ordered RhIn0.5Ga0.5(210) surface (space group No. 225); r²SCAN; work function: 4.45 eV
Ti6Ru7Be(21-30) surface (space group No. 148); r²SCAN; work function: 3.92 eV